Simulation summary

| Crystal | System | Theory | Remark | Result |
|---|---|---|---|---|
| α-cristobalite SiO₂(101) with 4.9 single Si-OH groups per nm² | reaction O-MoCl4* + BEt3 → O-MoEtCl3* + BEt2Cl (ligand swap with a co-reactant; following O-H* + MoCl5 → O-MoCl4* + HCl; the grafted Mo is bonded to one O of the surface), 1.63 nm² surface cell | HSE06-D3(BJ)//r2SCAN+rVV10 | not checked against measurements | activation barrier from the adsorbed state 0.80 eV; ETS relative to separated reactants 0.36 eV; Ea,rev (from adsorbed products) 0.74 eV; max(Ej − Ei) over all states i and later states j of the reaction path, including the desorbed state 0.80 eV |
| amorphous Si3N4 with 4.3 NH2 and 4.3 NH per nm², carrying the product of N-H* + Ru(C6H6)(chd) → N-Ru(C6H6)(chd·H)* | reaction Ru(C6H6)(chd·H)* + H2 → Ru(chd·H)(H2)* + C6H6 (with the co-reactant's H-H bond parted), 1.16 nm² supercell | r2SCAN+rVV10 | not checked against measurements; a lower path may exist; its edge-sharing tetrahedra may be unusually reactive; one patch of a glass that a learned potential made; the precursor's own reaction is doubtful; the slab has a lower form | Ea from the adsorbed state 0.41 eV; ETS relative to the separated reactants 0.29 eV |